First-principles data

When CrGeSbO6 (space group P-42_1m) is calculated with the RPA on the spins' coupling (on r²SCAN+U's orbitals), the RPA energy difference ΔE = E(AFM) − E(FM) is -8 meV per magnetic atom and the J_RPA for the M–X–M superexchange path is -1.9 meV. When CoSeO4·5H2O (space group P-1) is calculated with the RPA on the spins' coupling (on r²SCAN+U's orbitals) (remark: too small to rank the orders), the RPA energy difference ΔE = E(AFM) − E(FM) is 0.0 meV per magnetic atom. We ran the RPA on the spins' coupling (on r²SCAN+U's orbitals) on CdCrO5P (space group C2/c) and found that its RPA energy difference ΔE = E(AFM) − E(FM) is -30 meV per magnetic atom and its J_RPA for the M–X–M superexchange path is -15.1 meV.